First-principles data

| compound | theory | intramolecular Al–F bond length of the adsorbed species [Å] |
|---|---|---|
| Al(C2H5)F adsorbed on Al-terminated RuAl(100) | rev-vdW-DF2 | 1.84 |